DFT results

| Crystal | Space group | System | Functional | Calculated E_g^dir [eV] |
|---|---|---|---|---|
| Ga4Al3P2As5 | Imm2, orthorhombic | under an applied pressure of 4 GPa | hybrid DFT (HSE06) | 2.035 |